Simulation summary

Crystal & Functional & Remark & d$_{TS}$(Ru-C), breaking bond [angstrom] & Absolute value of the transition-state imaginary frequency, frozen slab [cm-1] & net atomic Bader charges summed over the adsorbate in the transition state [e] & Zero-point vibrational energy correction to the forward reaction barrier [eV] \\
\hline
reaction Ru(CH3C(CH)CHC(CH2)CH3)(EtCp)* → Ru(EtCp)* + CH3C(CH)CHC(CH2)CH3* on Ru(0001) & rev-vdW-DF2 & the barrier may be far too high, as the path may not begin at the reactant's lowest pose & 2.72 & 73 & -0.59 & -0.06 \\